According to HSE, the (001) surface of Mg2GeSi2O8 (C2/m) (7.6 Å film) has an ionization energy of 7.95 eV.
At the HSE level, yttrium disulfide(010) surface (C2/m) (4.3 Å thick) shows an ionization energy of 6.02 eV.
At the GGA-PBEsol level, PbLiCsSe₂(100) surface (C2/m) (7.6 Å thick) shows an ionization energy of 4.28 eV.
According to GGA-PBEsol, the (11-20) surface of Rb2LiRhH6 (P-3m1) (5.9 Å film) has an ionization energy of 4.09 eV.
At the HSE level, CdTlSbCl₆(11-20) surface (P312) (3.4 Å thick) shows an ionization energy of 7.20 eV.
According to LAK, ordered CdS₀.₅Te₀.₅(11-20) surface (R3m) (8.7 Å thick) has an ionization energy of 5.79 eV.
According to HSE, monoclinic zirconium oxide(110) surface (P2₁/c) (3.6 Å thick) has an ionization energy of 7.48 eV.
At the PBEsol+D3(BJ) level, the (001) surface of SrSeO3 (P21/m) (6.2 Å film) shows an ionization energy of 5.65 eV.